First-principles data

| crystal | symmetry | system | method | remark | result |
|---|---|---|---|---|---|
| Al(CH3)2F adsorbed on the Al/Co termination of CoAl(110) | - | - | rev-vdW-DF2 | some starts fell apart, so it may be short-lived | zero-point energy change on adsorption 0.01 eV; net Bader charge on the adsorbate -0.23 e; work function change on adsorption (one adsorbate per 0.91 nm²) 0.22 eV; highest harmonic wavenumber of the adsorbate 2986 cm-1 |
| solid Ta(C2H6Te)Cl5 (C2H6Te has SMILES C[Te]C) | - | molecular crystal, space group Cmc21, 2 formula units per primitive cell | r2SCAN-D4//rev-vdW-DF2 | the same calculation in rev-vdW-DF2 missed its lab check on differences between like compounds; melting and decomposition are ignored; this method overstates metal-organics' vapor pressures, on average over tenfold | log10 of the vapor pressure in Pa (25 °C) 0.7; log10 of the vapor pressure in Pa (75 °C) 2.9; log10 of the vapor pressure in Pa (125 °C) 4.5; log10 of the vapor pressure in Pa (175 °C) 5.7; sublimation temperature at a vapor pressure of 1 Torr 329 K |
| indium zinc oxide (amorphous, 1 In per 2 Zn) | - | O atom (neighbours Zn at 1.89 Å (which has 4 O), Zn at 1.89 Å (4 O), In at 2.03 Å (5 O); 2.69 Å from the defect) at an O vacancy holding one H (charge +1; as H on metal; the missing O was bonded to 1 In and 3 Zn; nearest metals Zn at 1.6 Å, Zn at 2.3 Å, In at 2.3 Å, Zn at 2.9 Å and Zn at 3.6 Å) | LAK ΔSCF on r2SCAN geometries | not checked against measurements; a learned potential made the glass; includes a lasting rearrangement of the glass; without the cell's charged background, about 0.2 eV higher per unit of positive charge | core-level O 1s binding-energy shift (relative to its element's mean in the defect-free film) -0.16 eV |
| H-covered Si(001)-2×1, strained by +1.5% in its plane | - | reaction H* + H* → H2(g) (recombinative desorption) at the two atoms of one dimer (Si-H and Si-H), 2.44 nm² cell | transition-state theory on RPBE//r2SCAN+rVV10 | r2SCAN+rVV10 missed its lab check on barriers | log10 of the rate constant of crossing the barrier in s⁻¹ (400 °C) -5.1; log10 of the rate constant of crossing the barrier in s⁻¹ (600 °C) -0.8; log10 of the rate constant of crossing the barrier in s⁻¹ (800 °C) 1.9; log10 of the rate constant of crossing the barrier in s⁻¹ (1000 °C) 3.7 |
| amorphous SiO_x network with stoichiometry x = 1.5 (represented by Si44O66) | - | reaction Si-Si + NH3 → Si-NH2 + H-Si of one molecule with one Si-Si bond, at one 2.42 Å bond picked for a low transition state, with the attacked Si bonded to 2 O and 2 Si, and the leaving Si to 2 O and 2 Si at angles of 101°, 105° and 125° to the bond | r2SCAN on r2SCAN+rVV10 geometries | barely checked against measurements; the glass is a bond-switching model; other bonds change too; probably about 0.2 eV too low, to judge by coupled cluster on molecules; includes the molecule's move from another atom, where it may react more easily; the search may have missed a lower form | activation barrier (from the molecule's lowest state beside the bond) 2.08 eV |
| amorphous Al2O3 with 7.2 F/nm² | - | reaction AlI* + 2 F* → Al vacancy + AlF2I(g) at a top Al atom (originally bonded to 2 O and 2 F), 1.11 nm² cell | r2SCAN+rVV10 | not checked against measurements; one patch of a glass that a learned potential made; the surface is metastable, as it has a lower form | desorption energy of the etch product 3.27 eV |
| gas-phase reaction PH2(vinyl) → PH3 + C2H2 | - | - | transition-state theory on ωB97M(2)//PBE0-D3(BJ) | not checked against measurements | log10 of the high-pressure rate constant in s⁻¹ (200 °C) -23.1; log10 of the high-pressure rate constant in s⁻¹ (300 °C) -16.8; log10 of the high-pressure rate constant in s⁻¹ (400 °C) -12.3 |
| clean Mo(110) surface | - | Cl atom (bonded to Si; one of 2 alike) of intact adsorbed Si2Cl6, coverage 0.89 per nm² | r2SCAN ΔSCF on r2SCAN+rVV10 geometries | not checked against measurements; at best metastable, as a reacted form is lower | initial-state part of the Cl 2p3/2 shift (relative to Cl bonded to Si in gaseous Si2Cl6, after adding the adsorbate-free surface's work function) 0.98 eV |
| β-Ga2O3 | C2/m | Os_Ga, in its lowest form at each charge | r²SCAN | not checked against measurements | transition level above valence band (+2/+1) 1.22 eV; pressure coefficient of the transition level's height above the valence band (+2/+1) -2 meV/GPa; pressure coefficient of the transition level's depth below the conduction band (+2/+1) 47 meV/GPa |
| amorphous indium gallium zinc oxide with an atomic ratio of In:Ga:Zn = 2:1:3 | - | In atom (bonded to 6 O; 3.12 Å from the defect) at interstitial H (charge +1; as a hydroxyl; nearest metals In at 2.3 Å, Zn at 2.5 Å, In at 2.6 Å, Zn at 3.0 Å and In at 3.1 Å) | HSE06 on r2SCAN geometries | such values missed their lab check, which had only other elements; a learned potential made the glass | quadrupole coupling C_Q of ¹¹⁵In -198 MHz |
| the reaction AlH(CH3)2I* → AlH(CH3)2* + I* on Al-terminated Al3Ta(110) | - | - | RPBE//rev-vdW-DF2 | this method puts whole depositions too far uphill | reaction energy (each species adsorbed separately) -0.22 eV |
| wurtzite CdSe | P63mc | Co on Cd's site | r2SCAN+rVV10 | - | unpaired electrons (charge +1) 4; unpaired electrons (charge 0) 3; local moment on the Co atom (charge +1, in its PAW sphere) 2.58 μB; local moment on the Co atom (charge 0, in its PAW sphere) 2.44 μB |
| clean NiSi(010) slab (Miller indices referred to the Pnma cell with b shortest) | - | O atom (bonded to C, and to Si of the surface; O-C 1.36 Å, O-surface Si 1.71 Å) of intact adsorbed Mo(CO)6, coverage 0.89 per nm² | r2SCAN on r2SCAN+rVV10 geometries | the thin slab distorts; the surface is metastable, as it has a lower form; at best metastable, as a reacted form is lower; a bond of the surface opens | Bader charge of O (ground state) -1.37 e; Bader charge of O (with the core hole, counting its charge) -0.85 e; adsorbate's gain of Bader electrons with the core hole (which overstates the charge transfer) 0.74 |
| gas-phase DI channel e⁻ + SnF2Br → 2e⁻ + SnF2⁺ + Br | - | - | B2GP-PLYP-D3(BJ)//ωB97X-D3(BJ) | not checked against measurements | thermochemical threshold energy at 0 K 12.14 eV |
| product complex that precedes separation into CH2C(O)OH and Si(OH)(OSiH3)3 in the vapor-phase CH3C(O)OH + Si(O)(OSiH3)3 reaction | - | doublet; second reactant: a molecular model of a non-bridging oxygen, which is an Si-O radical; surface modeled: silica | ωB97X-D3(BJ) | - | entropy at 298 K and 1 bar relative to the separated reactants -199.8 J/(mol K); total Hirshfeld charge on the first reactant's atoms 0.22 e; net spin population on the first reactant's atoms 0.99 |
| indium gallium oxide (amorphous, 1 In per 1 Ga) | - | O atom (bonded to 2 In and 1 Ga at 1.90 to 2.10 Å), defect-free, quenched sample 1 | HSE06 on r2SCAN geometries | such values missed their lab check; a learned potential made the glass | quadrupole coupling C_Q of ¹⁷O 5.47 MHz |
| zinc-blende BP | - | W_i | HSE | a lower state may be missing; a charge may not be stable; this method missed its lab check | highest stable charge 2 e |
| indium zinc oxide (amorphous, 1 In per 1 Zn) | - | O atom (of a hydroxyl; neighbours Zn at 2.08 Å (which has 4 O), Zn at 2.08 Å (4 O), Zn at 2.23 Å (4 O); H at 0.971 Å; 0.97 Å from the defect) at interstitial H (charge +1; as a hydroxyl; nearest metals Zn at 2.5 Å, Zn at 2.6 Å, Zn at 2.6 Å, Zn at 2.7 Å and Zn at 2.7 Å), 1 eV broadening, energy scale calibrated to ZnO's measured peak | r2SCAN with half a core hole | such values missed their lab check; a learned potential made the glass; the structure isn't a minimum in HSE06; includes a lasting rearrangement of the glass | onset of the O K-edge absorption (where the cross-section reaches 0.25 Mb) 533.79 eV; centroid of the O K-edge absorption (over 528 to 548 eV) 539.79 eV; peak energy of the O K-edge absorption (1st of 3 peaks) 535.5 eV; peak energy of the O K-edge absorption (2nd of 3 peaks) 536.9 eV; peak energy of the O K-edge absorption (3rd of 3 peaks) 543.1 eV |
| Nb substituting for Ta at a (11-20)-oriented 180° domain wall in R3c LiTaO3 | - | the Y wall, charge 0, defect at (0, 0, 0) of the non-polar parent's rhombohedral cell, one defect per 81 Å² of wall | HSE06 on r2SCAN+rVV10 geometries | not checked against measurements | barrier for the wall to step through the defect (easier direction) 0.115 eV; barrier for the wall to step through the defect (harder direction) 0.115 eV; highest overall climb for the wall to pass the defect (easier direction) 0.148 eV; highest overall climb for the wall to pass the defect (harder direction) 0.148 eV; barrier for the same area of wall without the defect 0.099 eV |
| cubic NiAl | Pm-3m | free-standing [110] nanowire (d = 0.86 nm), 20 atoms per repeat, as Al10Ni10 | PBEsol on rescaled r2SCAN geometries | - | density of states at the Fermi level 0.622 states/(eV atom) |
| unimolecular decomposition of CH2=CHCN to CHCHCN + H in the gas phase | - | parent molecule: acrylonitrile | ωB97M-V//ωB97X-D3(BJ) | not checked against measurements | bond dissociation energy at 0 K 4.84 eV |
| heavily germanium-doped β-Ga2O3 (C2/m) with dopants occupying 8.33% of the gallium sites (3.2×10²¹ atoms/cm³) | - | periodic array of neutral dopants, site beside 4 O, at the undoped r2SCAN lattice, site symmetry m, no spin-orbit coupling | TASK on r2SCAN geometries | not checked against measurements; another form is close in energy, and other methods may prefer it | number of free electrons per dopant 1 |
| gas-phase DI process e⁻ + Ni(CO)2(OH2) → 2e⁻ + Ni(CO)(OH2)⁺ + CO | - | - | B2GP-PLYP-D3(BJ)//ωB97X-D3(BJ) | not checked against measurements; the double hybrid and the other functionals disagree | thermochemical threshold energy at 0 K 9.52 eV |
| gas-phase dissociative electron attachment e⁻ + GeHMe2 → GeHMe + CH3⁻ | - | - | B2GP-PLYP-D3(BJ)//ωB97X-D3(BJ) | not checked against measurements | thermochemical threshold energy at 0 K 2.17 eV |
| low-cristobalite SiO2 (101) facet terminated by single silanols at 4.9/nm² | - | surface O atom (bonded to Si, and to Mg of the adsorbate; accepting an H bond from O; 0.4 Å below the adsorbate-free surface's top heavy atom) beside the adsorbed product of the step O-H* + MgCp2 → O-Mg(C5H5)* + CpH, coverage 0.61 per nm² | r2SCAN+rVV10 | the product may have lower forms | bond length O-Si 1.59 Å; bond length O-Mg (to the adsorbate) 1.90 Å; hydrogen-bond length from H to its acceptor (accepted from O) 2.14 Å |
| amorphous In-Ga-Zn oxide (In:Ga:Zn = 2:1:1) | - | In atom (with a share of the trapped electrons; neighbours O at 2.09, 2.26 and 2.32 Å; nearest metal Zn at 2.60 Å; 3.84 Å from the defect) at interstitial H (charge -1; as a hydroxyl; nearest metals Ga at 2.4 Å, Zn at 2.5 Å, In at 2.6 Å, Zn at 2.7 Å and Ga at 3.1 Å) | HSE06 ΔSCF on r2SCAN geometries | not checked against measurements; a learned potential made the glass; metals trap two of the electrons, and in HSE06 such forms are almost never as stable as charge +1; includes a lasting rearrangement of the glass; without the cell's charged background, about 0.2 eV higher per unit of positive charge | core-level In 3d binding-energy shift (relative to its element's mean in the defect-free film) -0.03 eV |
| amorphous-phase InGaZnO4 | - | Zn atom (bonded to 5 O; 3.81 Å from the defect) at interstitial H (charge +1; as a hydroxyl; nearest metals Zn at 2.3 Å, Zn at 2.5 Å, In at 2.5 Å, In at 2.6 Å and In at 2.8 Å) | HSE06 on r2SCAN geometries | such values missed their lab check; a learned potential made the glass | quadrupole coupling C_Q of ⁶⁷Zn -23.2 MHz |
| rhombohedral BaPb3 | R-3m | r2SCAN structure | HSE | - | product ρλ of resistivity and mean free path (constant mean free path, along a) 33.6 ×10⁻¹⁶ Ω m²; product ρλ of resistivity and mean free path (constant mean free path, along c) 12.7 ×10⁻¹⁶ Ω m²; product ρλ of resistivity and mean free path (constant mean free path, from the conductivity's mean over directions) 21.7 ×10⁻¹⁶ Ω m² |
| fluorinated (-111)-oriented slab of monoclinic HfO2 with 18.3 × 10¹⁴ fluorine atoms per cm² | - | reaction Hf* + F* + H2(g) → HfH* + HF(g) at a top Hf atom (originally bonded to already come out onto the surface, 6.3 Å from its site, and has 6 F), in a rebuilt form of the surface, 1.31 nm² cell | RPBE//r2SCAN+rVV10 | not checked against measurements; the surface has many rebuilt forms, and lower ones may exist; the surface is metastable, as it has a lower form | reaction energy of the ligand's uptake 2.81 eV |
| gas-phase dissociative ionization e⁻ + 1-C4H8 → CH3CHCHCH2 + H⁺ + 2 e⁻ | - | parent molecule: 1-butene | r2SCAN-D4//ωB97X-D3(BJ) | - | thermochemical threshold energy at 0 K 16.84 eV |
| indium zinc oxide (amorphous, 2 In per 1 Zn) | - | O atom (bonded to 4 In; 3.71 Å from the defect) at interstitial H (charge +1; as a hydroxyl; nearest metals In at 2.4 Å, In at 2.7 Å, In at 2.8 Å, In at 2.9 Å and In at 3.3 Å) | r²SCAN | such values missed their lab check; a learned potential made the glass | quadrupole coupling C_Q of ¹⁷O -2.87 MHz; field-gradient asymmetry η 0.27 |
| the gas-phase ligand exchange TiI4 + Al(CH3)3 → Ti(CH3)I3 + Al(CH3)2I | - | - | transition-state theory with Eckart tunneling on ωB97M-V//ωB97X-D3(BJ) | not checked against measurements; one step's saddle wasn't found in DFT; overstated, as the saddle lies below the reactants | log10 of the rate constant in cm³ molecule⁻¹ s⁻¹ (100 °C, high-pressure limit) -15.2; log10 of the rate constant in cm³ molecule⁻¹ s⁻¹ (200 °C, high-pressure limit) -15.0; log10 of the rate constant in cm³ molecule⁻¹ s⁻¹ (300 °C, high-pressure limit) -14.9; log10 of the rate constant in cm³ molecule⁻¹ s⁻¹ (400 °C, high-pressure limit) -14.7 |